First-principles data

We ran optPBE-vdW on Li replacing Zn (LiZn) (site 2 of 2) in hexagonal intermetallic CaZn in P6$_3$/mmc (1-in-16 replacement) and found that its substitutional energy is 0.60 eV. We ran DFT (PBEsol) on monoclinic Ge$_4$Sn$_4$SeS$_3$Te$_4$ in Pm and found that its formation energy referenced to the R3m phases of GeSnSTe and GeSnSeTe is 1.661 meV/atom.